{"compound": "YSc4In2N7", "space_group": "R3m", "method": "GGA-PBEsol", "formation energy from the elements [eV/atom]": -1.38}
{"compound": "Ca3Cu2FeO6", "space_group": "P4/mmm, #123", "method": "GGA-PBEsol", "cell length a [angstrom]": 3.822, "length of lattice vector c [angstrom]": 9.518, "volumetric mass density [g/cm³]": 4.767, "avg. NN distance rNN [angstrom]": 2.045, "shortest Cu nearest-neighbour distance [angstrom]": 1.911, "first-shell Cu bond distance (max.) [angstrom]": 1.911}
{"compound": "B2Na3NbO12Ta2", "space_group": "Amm2, #38", "method": "SevenNet-l3i5 (machine-learned potential)", "formation energy from the elements [eV/atom]": -2.51}
{"compound": "HfTiGe2", "space_group": "Pmma", "method": "GGA-PBEsol", "cell length a [angstrom]": 7.578, "cell length b [angstrom]": 3.794, "length of lattice vector c [angstrom]": 4.719, "volumetric mass density [g/cm³]": 9.098, "avg. NN distance rNN [angstrom]": 2.683, "shortest Hf nearest-neighbour distance [angstrom]": 2.683}
{"compound": "AlB7Sb8", "space_group": "P-6m2, #187", "method": "r2SCAN+rVV10", "calculated band-gap energy [eV]": 0.00}
{"compound": "Ga2LaO6Y", "space_group": "P4/mmm, #123", "method": "GGA-PBE", "remark": "doubtful", "harmonic mean of the directional hole effective masses [m₀]": 0.876}
{"compound": "zinc-blende CTi", "method": "PET-OMAD-S (machine-learned potential)", "longitudinal wave velocity of the polycrystalline aggregate [km/s]": 7.719, "transverse sound velocity vt of the polycrystalline aggregate [km/s]": 3.604, "Debye temperature derived from elastic moduli [K]": 515.7, "observed": "CTi (Fm-3m): longitudinal speed of sound 10.03 km/s (298 K), transverse speed of sound 6.1 km/s (ceramic, 96% dense, pulse-echo ultrasonic), Debye temperature 935 K (300 K)"}
{"compound": "ordered In0.5Ga0.5S", "space_group": "P-6m2, #187", "method": "PBE+D3(BJ)", "remark": "without LO-TO splitting", "highest-frequency Γ mode without LO–TO splitting [cm^-1]": 343}
{"compound": "Cu2KSe4Ta", "space_group": "Ama2, #40", "method": "r²SCAN", "calculated band-gap energy [eV]": 1.89}
{"compound": "CO4Sn", "space_group": "I-4, #82", "method": "PBE+D3", "remark": "doubtful", "harmonic mean of the directional hole effective masses [m₀]": 3.280}
{"compound": "trigonal Se", "system": "+3.6% biaxial strain parallel to (11-20)", "method": "PBE+D3(BJ)", "total energy per atom referenced to zero strain [meV per atom]": 13.67, "average of the two in-plane principal stresses (tension taken as positive) [GPa]": 2.431}
{"compound": "O2Ti", "space_group": "P3121, #152", "system": "+1.6% [1-100] uniaxial strain", "method": "GGA-PBEsol", "total energy per atom referenced to zero strain [meV per atom]": 0.685, "uniaxial stress σ (positive in tension) [GPa]": 0.797}